First-principles data

Calculations on the reaction Si-Si + CH3OH → Si-OCH3 + H-Si of one molecule with one Si-Si bond in hydrogenated amorphous silicon carbide (SiC:H) with 42% H (modelled as Si40C44H60) (at one 2.47 Å bond picked as typical, with the attacked Si bonded to 3 C and 1 Si, and the leaving Si to 3 C and 1 Si at angles of 101°, 110° and 119° to the bond) with r2SCAN+rVV10 (remark: this method missed its lab check on reaction energies; the glass is a bond-switching model) yield a ΔrG at 25 °C and gas partial pressures of 1 bar each of 1.09 eV, a ΔrG at 400 °C and gas partial pressures of 1 bar each of 1.87 eV and a ΔrG at 900 °C and gas partial pressures of 1 bar each of 2.87 eV. With HSE06 on r2SCAN geometries, we obtain for an O atom (neighbours Zn at 1.94 Å (which has 4 O), Ga at 1.99 Å (4 O), In at 2.10 Å (4 O), Zn at 2.11 Å (5 O); 2.41 Å from the defect) at an O vacancy (charge +2; the missing O was bonded to 1 In, 1 Ga and 1 Zn; nearest metals Zn at 2.5 Å, In at 2.8 Å, Ga at 2.9 Å, Ga at 3.2 Å and Zn at 3.3 Å) in amorphous In-Ga-Zn oxide (In:Ga:Zn = 1:2:1) (remark: such values missed their lab check; a learned potential made the glass; the sign means little, as η is near 1) a ¹⁷O C_Q of -1.97 MHz and an EFG asymmetry parameter η of 0.97. Calculations on the aqueous cleavage of the Hf-O bond of Hf(OH)3-OY(OH)2(H2O) (a cluster model of doped or mixed HfO2) by H3PO4 (3 further explicit waters, etchant at 1 mol/L, a path on which the metal first binds the new group) with ωB97M-V/SMD//B3LYP-D4 (remark: this method missed its lab check; includes the metal's uptake of water; the metal may hold too few waters; forms with a further bridge, which can be much lower, were left out) yield an electronic energy of the product complex relative to the isolated reactants of -244.9 kJ mol⁻¹. With rev-vdW-DF2, we obtain for (CH3)3CNH2 adsorbed on Mo(110) with a precoverage of 3.6 N(CH3)2 nm⁻² (simulation cell of 1.12 nm² in the surface plane) (remark: this method missed its lab check on clean surfaces; the layer rearranges into a higher form than its reference, and a lower one may exist) an adsorption energy ΔE_ads (exothermic negative) of -0.18 eV and a shift in adsorption energy vs. the clean surface (positive if weaker) of 1.16 eV. With r2SCAN ΔSCF on r2SCAN+rVV10 geometries, we obtain for a surface O atom (bonded to H and Si, and to Ni of the adsorbate; donating an H bond to O; 0.3 Å below the adsorbate-free surface's top heavy atom) beside the adsorbed product of the step Ni(CO)4 → Ni(CO)3* + CO on α-cristobalite SiO2 (101) with silanol number αOH = 4.9 nm⁻² (single silanols) (adsorption density 0.61 nm⁻²) (remark: its lab check passed, but had no case like this; the product may have lower forms) a BE(O 1s) relative to E_vac of the surface prior to adsorption (single-line experimental calibration) of 538.82 eV, a ΔBE(O 1s) vs. the substrate peak of 0.85 eV, an initial-state part of BE(O 1s) − BE(substrate O 1s) of 0.74 eV and an O 1s final-state shift vs. the substrate line of 0.11 eV. With rev-vdW-DF2, we obtain for gaseous VF5 (from the crystal with space group Pnma, 8 formula units per primitive cell) a lowest harmonic wavenumber of 112 cm⁻¹. Calculations on the etch step *Ga + *AsH2 + HF(g) → *Ga-F + AsH3(g) (HF turning AsH2 into AsH3, with its F going to Ga; once the site has reacted with 2 HF) on bare In0.5Ga0.5As(110) (1.46 nm² cell) with r2SCAN+rVV10 (remark: not checked against measurements; other bonds change too; the alloy is an ordered stand-in) yield an overall reaction energy at the best site identified (reactants and products both separated) of 0.14 eV. With TASK on r2SCAN+rVV10 geometries, we obtain for 2H-phase MoS2 (P63/mmc) with 1% Cl-for-S substitution (dopant concentration 3.7×10²⁰ cm⁻³) (bulk layered, fixed cell of the undoped crystal (r2SCAN+rVV10), periodic neutral dopants, mirror-only m site, SOC excluded) (remark: not checked against measurements; another form is close in energy, and other methods may prefer it) a doping-induced valence band edge shift (aligned at the host cores) of -0.008 eV, a VBM spectral weight of 99 %, a VBM weight on Cl of 0.1 % and a minority-spin VBM minus majority-spin VBM of 0.012 eV. With vdW-DF2, we obtain for SiMe3(NHSiMe3) adsorbed on bare Ti(0001) (coverage 0.84 per nm², reacted: split into Si2C6H12N (on Ti) and 7 × H (on Ti), 6 C-H and 1 N-H bonds opened) (remark: the same calculation in r2SCAN+rVV10 missed its lab check; other products may be lower) a reactive adsorption energy relative to the gas-phase molecule (negative = exothermic) of -5.58 eV. Calculations on the reaction Ru(dmbd)(CO)3* → Ru(dmbd)(CO)2* + CO* on Ru(0001) precovered with 7.5 CO per nm² (1.59 nm² cell, dmbd: 2,3-dimethylbutadiene) with harmonic transition-state theory on optB88-vdW//rev-vdW-DF2 (remark: the same calculation in rev-vdW-DF2 missed its lab check on clean surfaces' barriers; may be too fast, as any rise to the separated fragments isn't counted) yield a log10 k_fwd (s⁻¹) at 200 °C of 11.5, a log10 k_fwd (s⁻¹) at 300 °C of 11.8, a log10 k_fwd (s⁻¹) at 400 °C of 12.0 and a log10 of the reactive sticking coefficient at 300 °C, neglecting site blocking by the layer of 0.0. With rev-vdW-DF2, we obtain for the saddle point for H migration into the Si/Ti-terminated (0001) surface of Ti5Si3 (H at 2.1 at./nm², between its strongest binding sites 0 to 2.15 Å and 2.15 to 4.3 Å under the surface) a signed vertical distance of H above the clean slab's top atoms of -2.55 Å, a distance from the hydrogen atom to its nearest titanium neighbor of 1.83 Å and a q_Bader(H) of -0.72 e. Calculations on a P dopant on a Be site in bromellite (BeO) with r2SCAN yield an unpaired-electron count n_unp at a net charge of -5 of 0.0. With r2SCAN, we obtain for Sn migration by the vacancy mechanism in AuAl2 (Fm-3m) (on Al's site, paired with a vacancy of Al) (remark: this method missed its lab check) a Q at fixed vacancy concentration of 0.79 eV. With HSE06 ΔSCF on r2SCAN geometries, we obtain for a Zn atom (neighbours O at 1.97, 1.98, 2.07, 2.23 and 2.29 Å; nearest metal Zn at 2.88 Å; 2.5 Å from the defect) at interstitial H (charge +1; as a hydroxyl; nearest metals Zn at 2.3 Å, Zn at 2.4 Å, Zn at 2.5 Å, Ga at 2.8 Å and Zn at 2.8 Å) in amorphous In-Ga-Zn-O (In:Ga:Zn = 1:3:6) (remark: not checked against measurements; a learned potential made the glass; without the cell's charged background, about 0.2 eV higher per unit of positive charge) a Zn 2p chemical shift in binding energy, referenced to the average of all Zn sites in the defect-free film of 0.44 eV. With r2SCAN on HSE06 geometries, we obtain for an Y dopant on a Sn site in rutile O2Sn (charge 0, spin 1/2, about Cs symmetry, nucleus: Sn with 6 O at 2.06 to 2.08 Å, 4.74 Å from the atom with the most spin, mean of 2 alike) (remark: the isotropic part lacks core polarization) a ¹¹⁹Sn isotropic hyperfine parameter of 31.7 MHz and an anisotropic part (A∥ − a)/2 of the ¹¹⁹Sn hyperfine interaction of -0.45 MHz. With r2SCAN+rVV10, we obtain for the reaction O-H* + SiI4 → O-SiI3* + HI (first ligand exchange) on hydroxylated m-HfO2(-111) (2.3 terminal OH nm⁻², 2.3 bridging OH nm⁻²) (periodic cell with a 1.31 nm² cross section) (remark: the reference surface relaxed to a lower form; the surface rearranged as it relaxed) a ZPE(separated products) − ZPE(separated reactants) of -0.14 eV. Calculations on an O atom (of a hydroxyl; neighbours In at 2.26 Å (which has 6 O), In at 2.28 Å (7 O), In at 2.39 Å (6 O), In at 2.54 Å (6 O); H at 0.981 Å; 0.98 Å from the defect) at interstitial H (charge +1; as a hydroxyl; nearest metals In at 2.6 Å, In at 2.7 Å, In at 2.7 Å, Ga at 2.8 Å and In at 3.0 Å) in amorphous In-Ga-Zn-O (In:Ga:Zn = 3:2:1) (convolved with a 1 eV broadening function, energies calibrated on the observed peak of ZnO) with r2SCAN with half a core hole (remark: such values missed their lab check; a learned potential made the glass) yield an onset energy of the oxygen K-edge NEXAFS spectrum at the 0.25 Mb level of 533.43 eV, an O K-edge absorption centroid position in the 528–548 eV window of 539.79 eV, a location of the 1st of 3 maxima in the O K-edge absorption cross-section of 535.1 eV, a position of the 2nd of 3 oxygen K-edge absorption peaks of 537.0 eV and an O K-edge XAS peak energy E_peak (3rd of 3) of 540.5 eV. Calculations on an O atom (bonded to 1 Si at 1.61 Å, 1 Zr at 2.17 Å and 1 Hf at 2.49 Å; 2.9 Å from the defect's centre; 0.2 Å into the amorphous SiO2 from the interface) at an O vacancy with added Cl (charge 0; spin moment 1 μB; 0.6 Å into the orthorhombic Hf0.5Zr0.5O2 from the interface) in a stack of orthorhombic Hf0.5Zr0.5O2(100) on amorphous SiO2 with HSE06 ΔSCF (remark: atoms' shifts narrowly missed their lab check; one small model of the interface; the alloy is an ordered stand-in; the mean of any spin-split line; includes this model's interface dipole) yield an oxygen 1s binding-energy shift relative to the mean line inside defect-free orthorhombic Hf0.5Zr0.5O2 of 0.48 eV. With HISS, we obtain for a Te dopant on an O site in bixbyite In2O3 (Ia-3, no. 206) (net magnetization 0 μB (q = +4), 1 μB (q = +3)) (remark: it has rearranged away from the named sites; one charge is never the lowest (negative U); this method missed its lab check) an E(+4/+3) - E_VBM of 2.60 eV and an E_CBM - E(+4/+3) of 0.95 eV. Calculations on a Zn interstitial defect in wurtzite AlN (q = +2) with PBEsol (partly with r2SCAN force constants) + T-matrix (remark: not checked against measurements; the defect's scattering is probably a little low; a charged defect's resonance can depend on the cell's size) yield a frequency of the lowest phonon-scattering resonance, sharp or broad, determined from scattering phase shifts of 2.8 THz. With HSE06, we obtain for the O interstitial near the SiO2/4H-SiC(1-100) interface (depth 0.1 Å in amorphous SiO2 measured from interface 2, bonds to 1 C and 2 Si in the +2 charge state and to 2 Si in the -2 state) (remark: one site in one model) a total spin magnetisation in charge state +2 of 0.00 μB, a closest-neighbor bond length of the O atom, to C, charge state +2 of 1.330 Å and an IAO charge of the O atom, charge state +2 of -0.51 e. With r2SCAN+rVV10, we obtain for a gain peak (mostly the antisymmetric As-H stretch of AsH2 bonded to Ge) in the infrared difference spectrum (after less before, reacting groups only, field normal to the surface, 20 cm-1 line width) of the step AsH3(g) → AsH2* + H* (at the two atoms of one dimer (bare Ge and bare Ge)) on otherwise H-terminated Si(001)-2×1 (lateral cell size 2.4 nm²) (remark: not checked against measurements; the product may have lower forms) a height-matched single-line IR intensity gained per simulation cell of 5.0 km/mol. Calculations on an Y dopant on a Ge site complexed with a Si dopant on a Ge site in α-quartz GeO2 (P3_121, no. 152) (charge 0, spin 1/2, about C1 symmetry, nucleus: O with 1 Ge at 1.80 Å and 1 Y at 2.48 Å, with the most spin) with DD-PBE0 on HSE06 geometries (remark: a lower, rearranged state exists) yield a Fermi contact hyperfine coupling a_iso of ¹⁷O of -51.5 MHz, a ¹⁷O dipolar hyperfine coupling T (A∥ = a_iso + 2T) of -138 MHz, a ¹⁷O quadrupole coupling constant of -14.7 MHz and a Voronoi atomic spin population ρ of 0.952 electrons. With r2SCAN on r2SCAN+rVV10 geometries, we obtain for a C atom (bonded to 3 H and Si; one of 2 alike) of intact adsorbed SiMe2Cl2 on uncovered (111) face of rhodium (adsorption density 1.01 nm⁻²) (remark: at best metastable, as a reacted form is lower; the hole is probably overscreened in this small cell) a Bader atomic charge q(C) in the core-hole final state, hole charge counted of -1.48 e and a core-hole-induced increase in the adsorbate's Bader electron count (overestimates CT) of 0.38. With PBEsol ΔSCF on r2SCAN+rVV10 geometries, we obtain for a C atom (in C2H7NSi; bonded to 3 H and N; one of 2 alike) of the adsorbed product of the step O-H* + O-SiH(NMe2)2* → (O)2SiH(NMe2)* + HNMe2 (earlier: SiH(NMe2)3 binds at O-H and loses NMe2 as HNMe2) on amorphous InGaZnO4 bearing 6.9 OH groups per square nanometer (adsorption density 0.86 nm⁻²) (remark: its lab check passed, but had no case like this; one small patch, and a learned potential made the glass; the surface is metastable, as it has a lower form; the product may have lower forms) a BE(C 1s) relative to E_vac of the surface prior to adsorption (single-line experimental calibration) of 290.38 eV. Calculations on the V_Al–Cl complex in AlCV2 (P6_3/mmc, no. 194) with r2SCAN+rVV10 on rescaled r2SCAN geometries (remark: not checked against measurements) yield a log10 of the vacancy concentration per host atom required to trap 50% of the Cl at 100 °C of -53.1, a log10 of the vacancy concentration per host atom required to trap 50% of the Cl at 400 °C of -29.9 and a log10 of the vacancy concentration per host atom required to trap 50% of the Cl at 800 °C of -19.2. Calculations on an O atom (neighbours Zn at 2.12 Å (which has 4 O), In at 2.12 Å (4 O), In at 2.14 Å (4 O), In at 2.18 Å (6 O); 1.92 Å from the defect) at an O vacancy holding one H (charge +1; as H on metal; the missing O was bonded to 3 In and 1 Zn; nearest metals In at 2.1 Å, In at 2.2 Å, Zn at 2.2 Å, In at 2.4 Å and Ga at 2.9 Å) in amorphous In-Ga-Zn oxide (In:Ga:Zn = 3:1:1) with LAK on r2SCAN geometries (remark: such values missed their lab check; a learned potential made the glass) yield a ¹⁷O C_Q of 1.80 MHz and an EFG asymmetry parameter η of 0.69. With HSE06 ΔSCF on r2SCAN+rVV10 geometries, we obtain for a C atom (bonded to 3 H and C) of intact adsorbed BuSH on adsorbate-free Ge(100) with buckled Ge-Ge dimers in a p(2×2) arrangement (adsorption density 0.78 nm⁻²) (remark: not checked against measurements) a core-level C 1s binding-energy shift (relative to C bonded to 3 H and C in gaseous BuSH) of -1.03 eV. Calculations on the dissociation step *Hf(HF)(NH)F3 → *Hf(NH)F3 + *HF on the (100) facet of HfN terminated by both Hf and N with rev-vdW-DF2 (remark: freeing the products takes more than this barrier; a reactant or product has no intact minimum) yield a stretched Hf-F bond length in the TS geometry (bond breaking) of 3.66 Å, an absolute value of the transition-state imaginary frequency, frozen slab of 41 cm⁻¹, a net charge on the adsorbate at the saddle point (Bader partitioning) of -1.13 e and a zero-point energy contribution to the forward activation barrier of 0.00 eV. Calculations on one sulfur atom introduced into the amorphous MoN structure (one cell, peak of the easiest percolating path (highest saddle), atoms nearby N 1.64 Å, Mo 2.30, 2.42, 2.44, 2.71, 2.72 Å, bare DFT energy without ZPE) with r2SCAN (remark: not checked against measurements; a most stable site has a host atom moved to another place, and a lower one may have been missed; an unconverged hop may be higher; for H in metallic glasses such barriers are mostly above the measured ones; a learned potential made the glass) yield a diffusion barrier of 3.99 eV. With DLPNO-CCSD(T)/CBS//B3LYP-D4 plus ωB97M-V/SMD solvation, we obtain for H3O⁺-mediated Si–O bond hydrolysis in Si(OSiH3)F2–OSiH3 (SiO2 cluster model) in aqueous solution (2 additional explicit H₂O, etchant at 1 mol L⁻¹, associative reaction path) (remark: this method missed its lab check; a lower path may exist; probably too high, as the hydronium must stay beside the bond) an overall free-energy barrier ΔG‡ (25 °C, largest climb from the reactants or any earlier minimum) of 91.8 kJ mol⁻¹ and a common logarithm of the transition-state theory (TST) rate per bond per second in 1 molar etchant at 25 °C of -3.3. With r2SCAN, we obtain for a Cr dopant on a Ga site in wurtzite GaN (P6_3mc, no. 186) (neutral charge state, spin magnetic moment 3 μB) a nearest-neighbor Cr–N distance of 1.96 Å, a k_stretch(Cr–N) for the nearest N of 9.6 eV/Å², a 2nd shortest Cr-N interatomic distance around Cr of 1.97 Å, a radial Cr–N force constant kr (2nd closest neighbouring N atom) of 8.7 eV/Å², a Cr–N distance (3rd to 4th nearest N atoms) of 1.97 Å and a Cr–N stretching force constant for the 3rd to 4th nearest N atoms of 7.3 eV/Å².